At the r2SCAN+rVV10 level, Pb4SSe3 [Pmm2] (started as Pm) shows a formation energy per atom of -0.68 eV atom⁻¹. At the PBE+D3 level, Hg₅S₂Se₂Te [R3m, #160] (remark: doubtful: it includes the strain energy of another functional's geometry) shows a formation energy per atom of -0.13 eV atom⁻¹.